Calculated properties

Task: estimate the r²SCAN result for PtLaSi (No. 187).
Answer: interband imaginary permittivity ε″ at 3 eV 6.9 and interband imaginary permittivity ε″ at 5 eV 8.2

Task: estimate the r2SCAN+rVV10 result for Y5PTe4 (No. 139).
Answer: interband imaginary permittivity ε″ at 0.5 eV 17, interband imaginary permittivity ε″ at 0.75 eV 11, interband imaginary permittivity ε″ at 1 eV 7.7, interband imaginary permittivity ε″ at 1.25 eV 7.6, interband imaginary permittivity ε″ at 1.5 eV 6.7 and interband imaginary permittivity ε″ at 2 eV 5.2

Q: What does r²SCAN give for Cr3NiSb4 (P-3m1)?
A: The interband imaginary permittivity ε″ at 0.5 eV is 43, the interband imaginary permittivity ε″ at 0.75 eV is 39, the interband imaginary permittivity ε″ at 1 eV is 27, the interband imaginary permittivity ε″ at 1.25 eV is 21, the interband imaginary permittivity ε″ at 1.5 eV is 22 and the interband imaginary permittivity ε″ at 2 eV is 17.

Task: estimate the r²SCAN result for BiNbHf (No. 12).
Answer: interband imaginary permittivity ε″ at 0.5 eV 28, interband imaginary permittivity ε″ at 0.75 eV 24, interband imaginary permittivity ε″ at 1 eV 21, interband imaginary permittivity ε″ at 1.25 eV 20, interband imaginary permittivity ε″ at 1.5 eV 21 and interband imaginary permittivity ε″ at 2 eV 23

Task: estimate the r²SCAN result for In3ZnPd4Ba2 (No. 115).
Answer: interband imaginary permittivity ε″ at 3 eV 6.7 and interband imaginary permittivity ε″ at 5 eV 3.8

Q: What does r²SCAN give for GaHf4MgC2 (No. 187)?
A: The interband imaginary permittivity ε″ at 3 eV is 10 and the interband imaginary permittivity ε″ at 5 eV is 7.9.

Task: estimate the r²SCAN result for GaRh4Ti5 (No. 123).
Answer: interband imaginary permittivity ε″ at 0.5 eV 83, interband imaginary permittivity ε″ at 0.75 eV 50, interband imaginary permittivity ε″ at 1 eV 30, interband imaginary permittivity ε″ at 1.25 eV 22, interband imaginary permittivity ε″ at 1.5 eV 18 and interband imaginary permittivity ε″ at 2 eV 16

Task: estimate the r²SCAN result for GaInPd14 (No. 123).
Answer: interband imaginary permittivity ε″ at 0.5 eV 88, interband imaginary permittivity ε″ at 0.75 eV 67, interband imaginary permittivity ε″ at 1 eV 46, interband imaginary permittivity ε″ at 1.25 eV 34, interband imaginary permittivity ε″ at 1.5 eV 28 and interband imaginary permittivity ε″ at 2 eV 18

Task: estimate the r²SCAN result for AuSn (Pnma).
Answer: interband imaginary permittivity ε″ at 3 eV 9.3 and interband imaginary permittivity ε″ at 5 eV 4.5

Task: estimate the r2SCAN+rVV10 result for Mo3KTe3 (No. 176).
Answer: interband imaginary permittivity ε″ at 0.5 eV 0.00, interband imaginary permittivity ε″ at 0.75 eV 0.21, interband imaginary permittivity ε″ at 1 eV 0.17, interband imaginary permittivity ε″ at 1.25 eV 3.2, interband imaginary permittivity ε″ at 1.5 eV 6.1 and interband imaginary permittivity ε″ at 2 eV 8.2

Q: What does r²SCAN give for ZrCo4Au (F-43m)?
A: The interband imaginary permittivity ε″ at 3 eV is 17 and the interband imaginary permittivity ε″ at 5 eV is 9.5.

Task: estimate the r²SCAN result for SnPtYb (No. 189).
Answer: interband imaginary permittivity ε″ at 3 eV 10 and interband imaginary permittivity ε″ at 5 eV 7.8

Q: What does r²SCAN give for MoNb2Ta (No. 123)?
A: The interband imaginary permittivity ε″ at 3 eV is 20 and the interband imaginary permittivity ε″ at 5 eV is 22.

Q: What does r²SCAN give for Sn4GaAg3Sr2 (No. 115)?
A: The interband imaginary permittivity ε″ at 0.5 eV is 38, the interband imaginary permittivity ε″ at 0.75 eV is 26, the interband imaginary permittivity ε″ at 1 eV is 19, the interband imaginary permittivity ε″ at 1.25 eV is 14, the interband imaginary permittivity ε″ at 1.5 eV is 19 and the interband imaginary permittivity ε″ at 2 eV is 20.

Task: estimate the r²SCAN result for InAu6Zr (No. 12).
Answer: interband imaginary permittivity ε″ at 0.5 eV 43, interband imaginary permittivity ε″ at 0.75 eV 50, interband imaginary permittivity ε″ at 1 eV 48, interband imaginary permittivity ε″ at 1.25 eV 51, interband imaginary permittivity ε″ at 1.5 eV 45 and interband imaginary permittivity ε″ at 2 eV 25

Task: estimate the r²SCAN result for RuIrZn (I4mm).
Answer: interband imaginary permittivity ε″ at 0.5 eV 46, interband imaginary permittivity ε″ at 0.75 eV 52, interband imaginary permittivity ε″ at 1 eV 67, interband imaginary permittivity ε″ at 1.25 eV 49, interband imaginary permittivity ε″ at 1.5 eV 30 and interband imaginary permittivity ε″ at 2 eV 31

Q: What does r²SCAN give for ZnFr3F6 (No. 225)?
A: The interband imaginary permittivity ε″ at 3 eV is 0.68 and the interband imaginary permittivity ε″ at 5 eV is 0.01.

Q: What does r2SCAN+rVV10 give for Ba2GeBi5 (No. 107)?
A: The interband imaginary permittivity ε″ at 0.5 eV is 51, the interband imaginary permittivity ε″ at 0.75 eV is 39, the interband imaginary permittivity ε″ at 1 eV is 30, the interband imaginary permittivity ε″ at 1.25 eV is 25, the interband imaginary permittivity ε″ at 1.5 eV is 24 and the interband imaginary permittivity ε″ at 2 eV is 22.

Task: estimate the r2SCAN+rVV10 result for Mo2TiSe2S4 (No. 156).
Answer: interband imaginary permittivity ε″ at 3 eV 14 and interband imaginary permittivity ε″ at 5 eV 11

Task: estimate the r²SCAN result for Sn2CuPd4Y (No. 166).
Answer: interband imaginary permittivity ε″ at 0.5 eV 66, interband imaginary permittivity ε″ at 0.75 eV 35, interband imaginary permittivity ε″ at 1 eV 24, interband imaginary permittivity ε″ at 1.25 eV 21, interband imaginary permittivity ε″ at 1.5 eV 16 and interband imaginary permittivity ε″ at 2 eV 8.9

Q: What does r²SCAN give for Au2Zn3Ga (Pmc21)?
A: The interband imaginary permittivity ε″ at 3 eV is 10 and the interband imaginary permittivity ε″ at 5 eV is 3.5.

Q: What does r²SCAN give for MoTa (No. 65)?
A: The interband imaginary permittivity ε″ at 0.5 eV is 40, the interband imaginary permittivity ε″ at 0.75 eV is 32, the interband imaginary permittivity ε″ at 1 eV is 28, the interband imaginary permittivity ε″ at 1.25 eV is 26, the interband imaginary permittivity ε″ at 1.5 eV is 27 and the interband imaginary permittivity ε″ at 2 eV is 24.

Q: What does r²SCAN give for La5Au (P4/mmm)?
A: The interband imaginary permittivity ε″ at 0.5 eV is 59, the interband imaginary permittivity ε″ at 0.75 eV is 53, the interband imaginary permittivity ε″ at 1 eV is 42, the interband imaginary permittivity ε″ at 1.25 eV is 39, the interband imaginary permittivity ε″ at 1.5 eV is 32 and the interband imaginary permittivity ε″ at 2 eV is 21.

Q: What does r²SCAN give for Ir2MgO6 (No. 136)?
A: The interband imaginary permittivity ε″ at 0.5 eV is 31, the interband imaginary permittivity ε″ at 0.75 eV is 25, the interband imaginary permittivity ε″ at 1 eV is 24, the interband imaginary permittivity ε″ at 1.25 eV is 15, the interband imaginary permittivity ε″ at 1.5 eV is 10 and the interband imaginary permittivity ε″ at 2 eV is 3.7.